Calculated properties

Calculations on Al$_{3}$CoMo$_{2}$ [R$\bar{3}$m] with SevenNet-l3i5 (machine-learned potential) yield a VRH shear modulus G of 85.62 GPa, an E$_{VRH}$ of 228.5 GPa, a stiffness matrix element C11 of 324.8 GPa, a stiffness matrix element C12 of 187.3 GPa, a stiffness matrix element C13 of 159.7 GPa and a stiffness matrix element C33 of 408.0 GPa. With SevenNet-0 (machine-learned potential), we obtain for PdFe$_{7}$ [I4/mmm] a VRH shear modulus G of 35.11 GPa, an E$_{VRH}$ of 98.26 GPa, a stiffness matrix element C11 of 227.2 GPa, a stiffness matrix element C12 of 116.5 GPa, a stiffness matrix element C13 of 150.2 GPa and a stiffness matrix element C33 of 177.2 GPa. With PET-OMAD-S (machine-learned potential), we obtain for Ag$_{6}$Au$_{2}$P [Immm] a VRH shear modulus G of 29.52 GPa, an E$_{VRH}$ of 81.94 GPa, a Poisson's ratio (Hill) of 0.388, an isotropic aggregate V$_{P}$ of 3.667 km s⁻¹, a polycrystalline shear wave velocity of 1.570 km s⁻¹ and a θ$_{D}$^el of 207.4 K. Calculations on C$_{3}$Si$_{3}$N$_{8}$ [P$\bar{6}$] with PET-OMAD-S (machine-learned potential) yield a VRH shear modulus G of 159.9 GPa, an E$_{VRH}$ of 397.0 GPa, a stiffness matrix element C11 of 493.7 GPa, a stiffness matrix element C12 of 193.4 GPa, a stiffness matrix element C13 of 92.10 GPa and a stiffness matrix element C33 of 560.4 GPa. Calculations on CrGa$_{2}$TeO$_{8}$ [Cmmm] with PET-OMat-S (machine-learned potential) yield a VRH shear modulus G of 78.99 GPa, an E$_{VRH}$ of 206.4 GPa, a Poisson's ratio (Hill) of 0.306, an isotropic aggregate V$_{P}$ of 6.988 km s⁻¹, a polycrystalline shear wave velocity of 3.693 km s⁻¹ and a θ$_{D}$^el of 558.1 K. With r²SCAN, we obtain for Al$_{2}$Co$_{8}$MoTa [P3m1] (remark: doubtful) a VRH shear modulus G of 34.39 GPa, an E$_{VRH}$ of 97.05 GPa, a stiffness matrix element C11 of 249.8 GPa, a stiffness matrix element C12 of 159.2 GPa, a stiffness matrix element C13 of 131.2 GPa and a stiffness matrix element C33 of 295.7 GPa. Calculations on ordered Mg$_{0.25}$Cd$_{0.25}$Hg$_{0.5}$S [Pmm2] (on the lattice of MgCdHg2Se4) with r²SCAN yield a VRH shear modulus G of 18.60 GPa, an E$_{VRH}$ of 46.42 GPa, a Poisson's ratio (Hill) of 0.248, an isotropic aggregate V$_{P}$ of 3.385 km s⁻¹ and a polycrystalline shear wave velocity of 1.960 km s⁻¹. With vdW-DF3-opt2, we obtain for PbZrN2 [R-3m] a VRH shear modulus G of 96.04 GPa, an E$_{VRH}$ of 238.4 GPa, a stiffness matrix element C11 of 302.6 GPa, a stiffness matrix element C12 of 80.09 GPa and a stiffness matrix element C13 of 77.92 GPa. With PET-MAD-S 1.6 (machine-learned potential), we obtain for BaMgBiF [P4/nmm] a VRH shear modulus G of 21.74 GPa, an E$_{VRH}$ of 54.59 GPa, a stiffness matrix element C11 of 78.88 GPa, a stiffness matrix element C12 of 13.17 GPa, a stiffness matrix element C13 of 27.13 GPa and a stiffness matrix element C33 of 46.62 GPa. With PET-MAD-S 1.6 (machine-learned potential), we obtain for Zn6S3SeTe2 [Cm] a VRH shear modulus G of 29.26 GPa, an E$_{VRH}$ of 75.71 GPa, a Poisson's ratio (Hill) of 0.294, an isotropic aggregate V$_{P}$ of 4.497 km s⁻¹, a polycrystalline shear wave velocity of 2.430 km s⁻¹ and a θ$_{D}$^el of 284.1 K. With PET-OMAD-S (machine-learned potential), we obtain for MoLu$_{6}$O$_{12}$ [R$\bar{3}$] (on the lattice of Sc6MoO12) a VRH shear modulus G of 64.31 GPa, an E$_{VRH}$ of 174.8 GPa, a stiffness matrix element C11 of 314.5 GPa, a stiffness matrix element C12 of 193.9 GPa, a stiffness matrix element C13 of 140.4 GPa and a stiffness matrix element C33 of 294.9 GPa. Calculations on ordered Cd$_{0.2}$Zn$_{0.8}$S$_{0.2}$Se$_{0.8}$ [I$\bar{4}$m2] with Stillinger-Weber (force field) yield a VRH shear modulus G of 30.76 GPa, an E$_{VRH}$ of 80.07 GPa, a stiffness matrix element C11 of 109.7 GPa, a stiffness matrix element C12 of 40.27 GPa, a stiffness matrix element C13 of 51.05 GPa and a stiffness matrix element C33 of 100.7 GPa.